DFT results

Q: What does PBEsol ΔSCF on r2SCAN+rVV10 geometries give for a surface Ru atom (bonded to H, 6 Al and 4 Ru, and to C of the adsorbate; level with the adsorbate-free surface's top heavy atom; one of 4 alike) beside intact adsorbed Ta(NMe2)5 on clean RuAl(110) surface (coverage 1.00 per nm²) (remark: its lab check passed, but had no case like this; its calibration, in a metal, may not carry over; at best metastable, as a reacted form is lower)?
A: The E_B(Ru 3d5/2) (E_F = 0, calibrated to one experimental line) is 278.66 eV.

Q: What does PBEsol ΔSCF on r2SCAN+rVV10 geometries give for a surface Ru atom (bonded to H and 9 Ru; 1.2 Å below the adsorbate-free surface's top heavy atom; one of 2 alike) beside intact adsorbed SiMe2(NMe2)2 on O(2×2)/Ru(0001) surface with hcp-site O at 1/4 ML coverage (coverage 0.99 per nm²) (remark: its lab check passed, but had no case like this)?
A: The E_B(Ru 3d5/2) (E_F = 0, calibrated to one experimental line) is 279.60 eV and the Ru 3d5/2 CLS relative to the substrate component is -0.39 eV.